{"formula": "GeSSe", "case": "2D sheet", "xc": "HSEsol", "remark": "doubtful: the step to a band edge, which was taken from another method's bands, may not hold here", "calculated band gap [eV]": 0.64}